{"compound": "monoclinic Sn2PbGeSe8", "space_group": "P2/m, monoclinic", "system": "+1.5% shear strain between [100] and [010]", "method": "HSE06", "density of states within about 0.4 eV of the Fermi level [states/eV per atom]": 0.401}
{"compound": "rhombohedral Hf2InN", "space_group": "R-3m, rhombohedral", "method": "SCAN", "density of states within about 0.2 eV of the Fermi level [states/eV per atom]": 0.356, "mean Fermi velocity [10⁵ m/s]": 4.967}
{"compound": "cubic NiAlGe", "space_group": "F-43m, cubic", "method": "r2SCAN", "lattice constant a [Å]": 5.590, "density [g/cm³]": 6.019, "mean distance to the nearest neighbour [Å]": 2.421, "shortest distance from Al to its first shell of neighbours [Å]": 2.421, "longest distance from Al to its first shell of neighbours [Å]": 2.421}
{"compound": "Cd6S2Te3Se", "space_group": "Cm", "method": "PBEsol", "lattice constant a [Å]": 22.79, "lattice constant b [Å]": 4.390, "lattice constant c [Å]": 7.577, "density [g/cm³]": 5.571, "mean distance to the nearest neighbour [Å]": 2.632, "β of the conventional cell [°]": 109.3}
{"compound": "trigonal YZr2N3", "space_group": "P-3m1, trigonal", "method": "vdW-DF2", "elastic constant C33 [GPa]": 359.3, "elastic constant C44 [GPa]": 136.4, "Poisson's ratio (Hill average)": 0.231, "longitudinal speed of sound in a polycrystal [km/s]": 7.555, "transverse speed of sound in a polycrystal [km/s]": 4.466, "elastic Debye temperature [K]": 617.4}
{"compound": "TaNbRu4Ir2", "space_group": "I4/mmm", "method": "PBEsol", "formation energy [eV per atom]": -0.36}
{"compound": "monoclinic Sr3CaSiGeO8", "space_group": "C2, monoclinic", "method": "r2SCAN", "mean electron effective mass [electron masses]": 0.43}
{"compound": "hexagonal Mg2PdAl", "space_group": "P6_3/mmc, hexagonal", "method": "EAM (force field)", "elastic constant C44 [GPa]": 18.88, "Poisson's ratio (Hill average)": 0.367, "longitudinal speed of sound in a polycrystal [km/s]": 4.760, "transverse speed of sound in a polycrystal [km/s]": 2.183, "elastic Debye temperature [K]": 269.5}
{"compound": "rhombohedral Pt5Ag3", "space_group": "R-3m, rhombohedral", "method": "r2SCAN", "density [g/cm³]": 17.06, "mean distance to the nearest neighbour [Å]": 2.789, "lattice constant a [Å]": 5.578, "lattice constant c [Å]": 14.08, "mean distance from the Ag site to its 12 nearest neighbours [Å]": 2.817}
{"compound": "Ga2AlInAs3Sb", "space_group": "Cm", "method": "PBEsol", "theoretical band gap [eV]": 0.19}
{"compound": "Fe2Ga2S5", "space_group": "P-3m1", "system": "+2.4% uniaxial strain along [11-20]", "method": "HSE06", "remark": "not the ground state", "theoretical band gap [eV]": 1.57}
{"compound": "orthorhombic V5Al", "space_group": "Cmmm, orthorhombic", "method": "r2SCAN+D3(BJ)-ATM", "formation energy [eV per atom]": -0.13}
{"compound": "tetragonal InGaAl2Sb4", "space_group": "P-4m2, tetragonal", "system": "at 3 GPa", "method": "HSE06", "theoretical smallest direct gap [eV]": 1.402}
{"compound": "ScAuO2", "space_group": "P63/mmc", "method": "HSE06", "remark": "doubtful: two programs disagree under PBEsol", "lattice constant c [Å]": 12.10, "mean distance to the nearest neighbour [Å]": 2.058}
{"compound": "cubic Cu3N", "space_group": "Pm-3m, cubic", "system": "+3% uniaxial strain along [111], other dimensions held", "method": "AM05", "lowest optical phonon at the zone centre (negative if imaginary) [cm⁻¹]": 79.03}
{"compound": "PbSbO2F", "space_group": "P21/m", "method": "PBEsol", "elastic Debye temperature [K]": 193.0}